DFT results

* NbWS4 in P1: rev-vdW-DF2 electronic density of states near the Fermi level (within about 0.4 eV) 0.468 states/eV per atom